First-principles data

| Formula | Space group | Case | Method | Remark | Result |
|---|---|---|---|---|---|
| amorphous GaZnO_x (Ga/Zn = 1/1) | - | O atom (bonded to 1 Ga and 2 Zn; 3.13 Å from the defect) at interstitial H (charge -1; as H on metal; nearest metals Zn at 1.6 Å, Ga at 2.1 Å, Ga at 2.4 Å, Zn at 3.0 Å and Zn at 3.1 Å) | HSE06 on r2SCAN geometries | such values missed their lab check; a learned potential made the glass; usually not the lowest form at this charge | electric quadrupole coupling constant C_Q of the O-17 nucleus 5.08 MHz |
| a bilayer of α-In2Se3-type In2S3 (fourfold side up) on α-In2Se3-type In2S3 (fourfold side down) in AbBcA BaCcB stacking | - | under a vertical pressure of 2 GPa, sites lettered from the bottom, anions in capitals | LDA | not checked against measurements; a layer's own planes slip at some shifts, so it may keep its form only by symmetry | valence band maximum with respect to the top-surface vacuum level -5.262 eV; CBM energy referenced to the top-surface vacuum level -4.582 eV |
| α-cristobalite SiO2(101) with 4.9 single silanols per nm² | - | reaction B-O-H* + GaMe3 → B-O-GaMe2* + CH4 (next cycle's ligand exchange; following O-H* + BCl3 → O-BCl2* + HCl and then O-BCl2* + H2O → O-BCl(OH)* + HCl and then O-BCl(OH)* + H2O → O-B(OH)2* + HCl; the grafted B is bonded to one O of the surface), 1.63 nm² cell | HSE06-D3(BJ)//r2SCAN+rVV10 | - | calculated initial band gap E_g of the thin slab with its surface states 7.70 eV; highest occupied level of the slab relative to the vacuum level before the reaction -8.98 eV; E_LUMO of the slab vs. vacuum (before the step) -1.28 eV; calculated thin-slab E_g at the TS including surface states 6.22 eV; calculated band gap of the thin slab after the reaction step (surface states included, any gas-phase product removed) 6.30 eV; vacuum-aligned highest occupied eigenvalue of the slab in the final state without any gas-phase product -7.41 eV |
| β-silicon nitride | - | hydrogen–titanium complex (Hᵢ–Ti(Si)), total spin moment of 0 μB in the -1 charge state and 1 μB in the -2 charge state | r2SCAN + one-dimensional multiphonon theory with HSE06 coupling | other routes probably dominate; such values missed their lab check badly, and real capture can be far faster | direct multiphonon electron capture cross-section at 300 K, charge state -1 1.1e-22 cm² |
| antipolar orthorhombic (Pbca) ZrO₂ co-doped with 3.12 cat.% Mg and 6.25 cat.% Nb | - | no applied stress, one SQS realization with cell contents Zr₂₉Nb₂MgO₆₄ | r2SCAN+rVV10 | not checked against measurements | shortest cell edge in the pseudocubic setting 5.016 Å; intermediate pseudocubic lattice constant 5.072 Å; longest pseudocubic lattice parameter 5.246 Å |
| individual Ti adatom on Rh(111) at +3% (tensile) in-plane biaxial strain | - | - | PBEsol | - | nearest-neighbour distance to Rh at the saddle point for the most facile hop 2.19 Å; saddle-point height over the outermost atom of the clean surface, lowest-energy hopping path 1.57 Å; Bader partial charge at the lowest-barrier hop's transition state 1.13 e; adatom local spin magnetic moment, magnitude, by Hirshfeld analysis at the saddle of the minimum-barrier hop 0.00 Bohr magnetons |
| initially bare α-Al2O3(1-102), after adsorbing 0.8 HBr per nm² | - | reaction HBr(g) → HBr(surface, split or whole), 1.22 nm² cell | rev-vdW-DF2//r2SCAN+rVV10 | not checked against measurements | mean differential reaction energy over the range from zero to this coverage -1.85 eV |
| Ge(GeH₃)₃-GeH₃ germanium cluster model with its Ge-Ge bond oxidized by H₂O₂ and NH₃ in aqueous solution | - | 3 additional explicit water molecules, 1 M preassociated etchant, single-step oxidation | r2SCAN-D4/SMD//B3LYP-D4 | this method missed its lab check; the change with temperature is unreliable; ωB97M-V's barriers for Ge and SiGe are far above those from measured etch rates | log10 of the per-bond transition state theory rate in s⁻¹ at 80 °C with 1 M preformed etchant complex -2.3 |
| wurtzite gallium nitride | P6₃mc | phosphorus–cadmium complex (P(N)–Cd(Ga)), charge 0, spin 1/2, about Cs symmetry, nucleus: Cd with 3 N at 2.12 to 2.13 Å and 1 P at 2.42 Å, part of the defect, 2.42 Å from the atom with the most spin | PBEsol on HSE06 geometries | - | Voronoi atomic spin population ρ 0.092 electrons |
| bcc Mo(110) / Ca-terminated CrB-type CaSi(010) junction | - | sequence from the lowest layer up, 15:6 near-coincidence of surface cells, strains within 0.5%, 19° rotation between one crystal's close-packed rows and the next's | r2SCAN + Landauer transport | this method missed its lab check on sharp joins of pure metals; an idealized interface; a layer is distorted or partly rebuilt; may not be converged; sensitive to the cell, as the crystal has few channels; a lower structure may exist | resistance–area product (RA) 14.7 fΩ m²; mean electron reflection probability for incidence from the upper CaSi 66.4 %; conductance per area from the Landauer formula 0.05487 ×10¹⁵ S/m² |
| amorphous InGaZnO4 (cooled at 3 K/ps) | - | O atom (bonded to 1 In, 1 Ga and 1 Zn; 3.99 Å from the defect) at an O vacancy with one H 2.1 Å away (charge -1; as H on metal; the missing O was bonded to 2 In, 1 Ga and 1 Zn; the metals nearest to the vacant site are In at 1.3 Å, In at 2.1 Å, Ga at 2.3 Å, Zn at 2.7 Å and Ga at 3.4 Å) | r2SCAN | not checked against measurements; a learned potential made the glass; metals trap two of the electrons, and in HSE06 such forms are almost never as stable as charge +1; without the cell's charged background, about 0.2 eV higher per unit of positive charge; with the core hole its sign may differ | initial-state oxygen 1s core-electron binding energy minus its mean value in the film without defects 0.07 eV; initial-state O 1s core-level shift (CLS) from the same atom's binding energy in the pristine structure 0.07 eV |
| reaction Zr(CH2)(CH3)Cp2* → Zr(CH3)Cp2* + CH2* on Al-terminated D023-ZrAl3(110) | - | - | optB88-vdW//rev-vdW-DF2 | this method puts whole depositions too far uphill | ΔE_rxn (species adsorbed separately) -0.22 eV |
| ordered Ga₀.₂₅Al₀.₇₅P | P4̄3m | aluminum-site magnesium, alloy with an ordered atomic arrangement | r2SCAN with HSE06 band edges | a further charge may be stable; this method missed its lab check | most positive stable charge 0.00 e; lowest value of q among the stable charge states -1 e |
| (2×2)-O/Ir(111), 0.25 ML in fcc hollow sites | - | band of the antisymmetric Pt-C stretch of CH3 bonded to Pt (one mode per cell) at the reacting site after the step Pt(MeCp)Me3 → C9H15Pt* + H* (Pt(MeCp)Me3 dissociates at a C-H bond of the ring's methyl), cell area 1.0 nm² | rev-vdW-DF2 | the product may have lower forms | d_avg of the bonds involved in the stretching mode 2.064 Å |
| diffusion of the interstitial H along the (101)[010] symmetric tilt grain boundary in θ-CuAl2 | - | - | PBEsol | not checked against measurements; a lower structure of the clean boundary exists | E_seg relative to the same defect in bulk CuAl₂ (negative = bound) -0.08 eV |
| β-gallium oxide | C2/m | gallium-site palladium, 1×10²⁰ defects per cm³ on octahedral gallium sites, each of charge +1, ignoring scattering by free electrons and holes, mean over crystal directions | PBEsol (partly with r2SCAN force constants) + T-matrix and Boltzmann transport | the same calculation in r2SCAN missed its lab check on dopants that give free carriers; the defect's scattering is probably a little low | lattice thermal conductivity κ_L at 300 K including only the force-constant perturbation of the defect 16.0 W m⁻¹ K⁻¹ |
| Ge(110), with one H on each top Ge atom | - | etch step (*Ge)(*GeH)2Ge• + NF3(g) → (*Ge)(*GeH)2GeF + NF2(g) (the dangling bond taking F from NF3), 1.36 nm² cell | r2SCAN+rVV10 | - | ZPE correction to E_a (adsorbed state → TS) -0.04 eV; zero-point correction to the barrier measured from the separated reactants -0.03 eV; ZPE correction to the reactant adsorption energy 0.01 eV; zero-point correction ΔE_ZPE to the energy of reaction from isolated reactants to isolated products -0.05 eV |
| amorphous indium gallium zinc oxide with an atomic ratio of In:Ga:Zn = 2:1:3 | - | Zn atom (neighbours O at 1.94, 1.95, 1.97 and 2.06 Å; nearest metal In at 3.06 Å; 2.56 Å from the defect) at an O vacancy with one H 2.1 Å away (charge 0; as H on metal; the missing O was bonded to 2 In, 1 Ga and 1 Zn; the metals nearest to the vacant site are In at 1.7 Å, In at 1.8 Å, Ga at 2.5 Å, Zn at 2.6 Å and Zn at 3.2 Å) | LAK on r2SCAN geometries | a learned potential made the glass; this form is never the stable one in HSE06 | s contribution to the local spin moment in the PAW sphere -0.002 electrons; p spin population ρ_p inside the atom's PAW sphere -0.002 electrons; net spin of d character in the atom's projector augmented-wave sphere 0.005 electrons |
| a 6-atom Zn cluster on 4H-SiC(0001), with one H on each top Si atom | - | lowest form found, unreacted with the surface | HSE06+D3(BJ)//r2SCAN+rVV10 | the same calculation in r2SCAN+rVV10 missed its lab check; a larger cell may hold a lower, longer shape | per-atom dissociation energy of the supported cluster into isolated adatoms 0.17 eV; average binding energy per atom of the supported cluster, free-atom reference (positive = bound) 0.41 eV; splitting energy into 4-atom + 2-atom adsorbed clusters 0.41 eV |
| amorphous form of In₂O₃ | - | In atom (bonded to 5 O; 2.90 Å from the defect) at interstitial H (charge -1; as H on metal; nearest metals In at 1.9 Å, In at 2.0 Å, In at 2.9 Å, In at 3.3 Å and In at 3.4 Å) | r2SCAN | such values missed their lab check, which had only other elements; a learned potential made the glass; the structure isn't a minimum in HSE06; usually not the lowest form at this charge | QCC C_Q for In-115 265 MHz; electric-field-gradient (EFG) asymmetry η 0.32 |
| gas-phase reaction Hf(N(CH3)2)3Cp + cyclo[CH2SiH2CH2SiH2] → Hf(CH2SiH2CH2SiH2(cyclo[CHCHCHCHCH]))(N(CH3)2)3 | - | second reactant: a molecular model of a carbosilane ring of two Si; surface modeled: a low-k organosilicate | PBE0-D3(BJ)//ωB97X-D3(BJ) | not checked against measurements | ΔH_rxn at 298 K 37.6 kJ mol⁻¹ |
| gaseous HfCp2(OMe)2 | - | name: bis(cyclopentadienyl)dimethoxohafnium | G0W0@ωB97X-D3(BJ)//ωB97X-D3(BJ) | not checked against measurements | binding energy of occupied level 7, counted from the highest, with levels of like energy grouped 13.1 eV; binding energy of occupied level 8, counted from the highest, with levels of like energy grouped 13.6 eV; binding energy of occupied level 9, counted from the highest, with levels of like energy grouped 13.7 eV; binding energy of occupied level 10, counted from the highest, with levels of like energy grouped 14.4 eV; binding energy of occupied level 11, counted from the highest, with levels of like energy grouped 14.6 eV; binding energy of occupied level 12, counted from the highest, with levels of like energy grouped 14.9 eV |
| interstitial H near the interface of SiO2 on Si(001) | - | 0.5 Å into the Si from interface 1, bonded to 2 Si at charge +1, bonded to 1 Si at charge -1 | HSE06 | one site in one model; this method missed its lab check | isotropic 29Si hyperfine splitting constant of the atom bearing the most spin density, in the 0 charge state -243.0 MHz |
| a CuInP2S6-type monolayer of CuGaP2S6 | - | relaxed from a polar start, dipole pointing up | LDA | the same calculation in r2SCAN+rVV10 missed its lab check; another form is lower than the polar one | mobile-cation height above the midplane 1.321 Å |
| anatase titanium dioxide | - | potassium in an interstitial position, in the lowest-energy configuration along its migration path | HSE06 | not checked against measurements | trace of the relaxation volume tensor for q = +1, E_F at the VBM 17.0 Å³; relaxation volume (charge state +1, electron reservoir at the CBM) 16.8 Å³ |
| one Sr atom on free-standing monolayer 1H-MoS2 with Nb in place of one Mo | - | at the transition state for passing through | r2SCAN+rVV10 | - | nearest-neighbor Sr–Nb distance 2.92 Å; E_def of the sheet 8.16 eV |
| amorphous indium gallium zinc oxide with an atomic ratio of In:Ga:Zn = 1:4:1 | - | O atom (bonded to 1 In, 1 Ga and 1 Zn; 3.48 Å from the defect) at an O vacancy holding one H (charge -1; as H on metal; the missing O was bonded to 3 Ga; nearest metals Ga at 1.5 Å, Ga at 2.1 Å, Ga at 2.4 Å, Ga at 3.7 Å and Ga at 3.8 Å) | LAK on r2SCAN geometries | such values missed their lab check; a learned potential made the glass; metals trap two of the electrons, and in HSE06 such forms are almost never as stable as charge +1; the sign means little, as η is near 1 | electric quadrupole coupling constant C_Q of the O-17 nucleus -3.82 MHz |
| single Pt adatom at a triangular-microfacet step edge (B step) on the (111) face of Al | - | - | r2SCAN+rVV10 | this method missed its lab check on barriers; the adatom is metastable, as it's lower once it enters or rearranges the surface | upper-terrace diffusion barrier (hopping) 0.116 eV; energy barrier for hops parallel to the step, at its lower edge 0.570 eV; activation energy for hopping down over the step edge, starting at the upper edge 0.764 eV; Ehrlich–Schwoebel barrier for hopping (step-descent saddle energy minus terrace saddle energy) 0.625 eV; step-descent barrier by exchange, from the upper step edge 0.066 eV; ES barrier for descent by exchange, E_saddle(step) − E_saddle(terrace) -0.073 eV |
| C | Fd-3m | B on C's site next to Ge on C's site, in its lowest form at each charge | r2SCAN | - | lowest principal value of the force dipole tensor at defect charge q = 0 (positive when it dilates the crystal) 27.2 eV; P_2 (q = 0), elastic dipole tensor eigenvalue with P_1 ≤ P_2 ≤ P_3 (positive for expansion) 38.6 eV; largest principal value of the elastic dipole tensor in charge state 0 (positive for lattice expansion) 38.6 eV |
| the aqueous cleavage of the Si-Ge bond of SiH2(GeH3)-GeH3 (a cluster model of SiGe) by F⁻ | - | no further explicit waters, etchant at 1 mol/L, associative path | ωB97M-V/C-PCM//B3LYP-D4 | this method missed its lab check; with so few waters the separated reactants lie too high, so the etchant seems too reactive | G(reactant complex) − G(separated reactants) at 25 °C 15.7 kJ mol⁻¹; free energy of the adduct intermediate relative to the isolated reactants at 25 °C -41.7 kJ mol⁻¹; G_rel of the product complex (25 °C, reference: infinitely separated reactants) -15.6 kJ mol⁻¹ |
| ordered Mg₀.₅Zn₀.₅O | Pmc2₁ | magnesium-site antimony, alloy with an ordered atomic arrangement | G0W0 from r2SCAN + r2SCAN relaxation energies | an unsure finite-size correction; the host's gap may be too narrow; not converged with the cell's size; not checked against measurements | (3+/+) transition level above the valence band 2.09 eV |
| wurtzite MgO with 4 Zn for Mg in 16 formula units | - | one quasi-random cell, stress-free | PBEsol | not checked against measurements; the wurtzite cell's phonons weren't tested | energy relative to the B1 phase 79.8 meV per formula unit |